Calculated properties

crystal	space group	functional	calculated electronic band gap [eV]
YAg3Sc2S6	P31m	r2SCAN meta-GGA	2.02
ordered Mg0.8Zn0.2O	Cmmm, #65	HSE06 hybrid DFT	4.51
Na4Al3HSi3O12	P-43n	HSE06 hybrid DFT	5.65
FeCu2Al7	P4/mnc, #128	HSE06 hybrid DFT	0.00
HgBe7Te8	F-43m, #216	r2SCAN+rVV10	1.49
Cu3POSe3	Cm, #8	DD-r2SCANH with spin-orbit coupling	1.21
Cs3Mg2F7	I4/mmm, #139	HSE06 hybrid DFT	8.77
K2PtC2	P-3m1, #164	evGW0	2.16
Si5Se	Cmcm, #63	HSE06 hybrid DFT	0.60
CaNb2O4	Pbcm, #57	HSE06 hybrid DFT	2.14
Ga3Te2S	Cm, #8	optB86b-vdW	0.66
ScAl6BC6	R-3m	HSE06 hybrid DFT	1.30